- Sb2Se3(100) [Pnma] covered by LiC(101) [Immm]: r2SCAN+rVV10 W_sep 0.236 J m-2, smallest cross-interface atomic separation 2.60 Å, interfacial dipole energy 0.195 eV
- BaO2H2(10-1) [P21/c] deposited on Ca2Ge(001) [Pnma]: r2SCAN+rVV10 with HSE06 band edges valence band offset E_v(BaO2H2) − E_v(Ca2Ge) -4.94 eV, conduction band offset E_c(BaO2H2) − E_c(Ca2Ge) 0.845 eV
- NiSi2 on CdSe(10-10): DFT-r2SCAN interface energy per unit area 0.991 J m-2
- Al(100) [Fm-3m] covered by VB2(10-11) [P6/mmm]: r2SCAN+rVV10 W_sep 2.65 J m-2, smallest cross-interface atomic separation 2.20 Å, contact potential difference 0.431 eV
- PtP2(110) [Pa-3] covered by Zr3AlN(001) [Cmcm]: r2SCAN+rVV10 smallest cross-interface atomic separation 2.37 Å, interfacial dipole energy -1.25 eV
- Ag3PSe4(110) [Pmn21] covered by CoSi2(111) [Fm-3m]: r2SCAN+rVV10 smallest cross-interface atomic separation 2.29 Å, interfacial dipole energy 0.0546 eV
- V2O5(001) [P21/m] with an YGa2(0001) [P6/mmm] overlayer: r2SCAN+rVV10 with HSE06 band edges (remark: this method failed a lab check: a barrier's change between two metals on one substrate) electron barrier height 0.250 eV, hole barrier height 2.58 eV
- TaN(100) [Fm-3m] covered by TbHg(110) [Pm-3m]: r2SCAN+rVV10 W_sep 2.29 J m-2, smallest cross-interface atomic separation 2.39 Å, contact potential difference 0.731 eV
- Fddd TiGe2(111) on R-3m NaN3(11-20): r2SCAN+rVV10 with HSE06 band edges (remark: this method failed a lab check: a barrier's change between two metals on one substrate) electron barrier height 3.23 eV, hole barrier height 2.00 eV
- BaSnO3(100) [Pm-3m] covered by BaCu2S2(100) [Pnma]: r2SCAN+rVV10 W_sep 1.54 J m-2, smallest cross-interface atomic separation 2.50 Å, interfacial dipole energy -0.0877 eV
- Y2SiO5(11-1) [C2/c] covered by ZrSi2(021) [Cmcm], lattice match 2: r2SCAN+rVV10 smallest cross-interface atomic separation 1.75 Å, interfacial dipole energy 1.97 eV
- Ho2O3(110) [Ia-3] covered by Ga2Se3(010) [Cc]: r2SCAN+rVV10 W_sep 1.46 J m-2, smallest cross-interface atomic separation 1.86 Å, interfacial dipole energy 2.46 eV
- HfS2(0001) [P-3m1] covered by Pd(111) [Fm-3m]: r2SCAN+rVV10 (remark: this method failed a lab check: work of separation) W_sep 1.30 J m-2
- TiSi on In2AsP(001): DFT-r2SCAN interface energy per unit area 0.552 J m-2
- K2O(111) [Fm-3m] covered by Mg(0001) [P63/mmc]: r2SCAN+rVV10 smallest cross-interface atomic separation 3.74 Å, interfacial dipole energy 1.78 eV
- Sr2TiO4(001) [I4/mmm] deposited on MgAl2O4(100) [Fd-3m]: r2SCAN+rVV10 with HSE06 band edges valence band offset E_v(Sr2TiO4) − E_v(MgAl2O4) 1.11 eV, conduction band offset E_c(Sr2TiO4) − E_c(MgAl2O4) -2.63 eV
- BaO(100) [Fm-3m] with an YMg(100) [Pm-3m] overlayer, lattice match 2: r2SCAN+rVV10 with HSE06 band edges (remark: this method failed a lab check: a barrier's change between two metals on one substrate) electron barrier height -0.0270 eV, hole barrier height 3.25 eV
- Ti5Si3/Si(110) interface: r2SCAN with HSE06 band edges (remark: this method failed a lab check: a barrier's change on adding atoms) electron barrier height 0.316 eV, hole barrier height 0.803 eV
- La4O4Se3(100) [Amm2] with an Al(110) [Fm-3m] overlayer: r2SCAN+rVV10 with HSE06 band edges (remark: this method failed a lab check: a barrier's change between two metals on one substrate) electron barrier height 1.31 eV, hole barrier height 0.923 eV
- orthorhombic Er11Co4Al9 in No. 65: DFT-r2SCAN bulk modulus 76 GPa
- AgLaOS(102) [P4/nmm] deposited on Cu2S(101) [P43212]: r2SCAN+rVV10 with HSE06 band edges valence band offset E_v(AgLaOS) − E_v(Cu2S) -0.0959 eV, conduction band offset E_c(AgLaOS) − E_c(Cu2S) 0.981 eV
- YScO3(001) [Pnma] deposited on Si(100) [Fd-3m], lattice match 3: r2SCAN+rVV10 with HSE06 band edges valence band offset E_v(YScO3) − E_v(Si) -3.72 eV, conduction band offset E_c(YScO3) − E_c(Si) 1.46 eV
- P6/mmm NbAu2(10-10) on F-43m InSb(111)B, fit 3: r2SCAN+rVV10 (remark: this method failed a lab check: work of separation) W_sep 2.75 J m-2
- BiFeO3(11-20) [R3c] deposited on BaMgF4(010) [Cmc21]: r2SCAN+rVV10 with HSE06 band edges valence band offset E_v(BiFeO3) − E_v(BaMgF4) 3.85 eV, conduction band offset E_c(BiFeO3) − E_c(BaMgF4) -2.24 eV